Compound & Symmetry & Case & Method & Result \\
\hline
Mo$_{2}$V$_{2}$S$_{5}$Te$_{3}$ & P3m1, trigonal & - & r²SCAN & density of states within about 0.4 eV of the Fermi energy 0.314 states/eV per atom; spin polarisation in the vicinity of the Fermi level -2.39 %; highest spin magnetic moment among all atomic sites 1.149 μB \\
CaTaNO2 & I4/mcm & W substituting for Ta, 1 in 8 & DD-r2SCANH & calculated electronic gap between occupied and empty levels 0.000 eV \\